First-principles data

| Crystal | System | Functional | Remark | Result |
|---|---|---|---|---|
| α-cristobalite SiO2(101) with single silanols (one OH per surface Si) at 4.9 per nm² | reaction O-H* + CoCp2 → O-Co(C5H5)* + CpH (first ligand exchange), 1.63 nm² cell | RPBE//r2SCAN+rVV10 | r2SCAN+rVV10 missed its lab check on barriers; a higher saddle may lie on the way; a spin crossing wasn't calculated; its electronic state is in doubt | energetic span of the reaction path, desorption included (largest rise from any state to a later one) 1.64 eV |
| reaction H2O + GeH(GeH3)2(SiH3) → GeH4 + GeH(OH)(GeH3)(SiH3) in aqueous solution | undissociated molecules at 1 mol/L in pure water, no explicit solvent | ωB97M-V/C-PCM//B3LYP-D4 | checked against only a few measurements | free-energy change ΔG from reactants to products at 25 °C 18.3 kJ/mol |
| polar orthorhombic (Pca21) ZrO2 with Gd on 12.5% of the cation sites, Si on 6.25% of the cation sites and compensating vacancies on 3.12% of the O sites | stress-free, one quasi-random Zr26Gd4Si2O62 cell | r2SCAN+rVV10 | the polar phase is strongly distorted | average Born effective charge of Gd 4.05 e; average Born effective charge of Zr 5.30 e; average Born effective charge of Si 3.89 e; average Born effective charge of O -2.61 e |
| the reaction MoF5* + Si* → MoF4* + SiF* on Si-terminated tetragonal MoSi2(112) | - | rev-vdW-DF2 | further bonds break past the saddle | transition-state Mo–F bond length for the bond being broken 2.06 angstrom; fluorine-silicon distance in the activated complex (bond being formed) 2.10 angstrom; imaginary frequency of the transition state (magnitude, rigid slab) 106 cm-1; Q_ads^TS (Bader, net) -1.49 e; zero-point energy correction to the forward activation energy -0.03 eV |